Calculated properties

Q: What does r²SCAN+rVV10 give for a surface Hf atom (bonded to 3 O and 3 F, and to F of the adsorbate; 2.7 Å below the adsorbate-free surface's top heavy atom) beside intact adsorbed XeF2 on amorphous HfO2 with 6.7 F per nm² (coverage 0.84 per nm²) (remark: one small patch, and a learned potential made the glass; the surface is metastable, as it has a lower form; at best metastable, as a reacted form is lower)?
A: The min. Hf-O bond distance is 1.97 Å, the distance from Hf to its farthest bonded O neighbor is 2.04 Å, the min. Hf-F bond distance is 2.20 Å, the distance from Hf to its farthest bonded F neighbor is 2.32 Å and the d(Hf–F_ads) is 2.19 Å.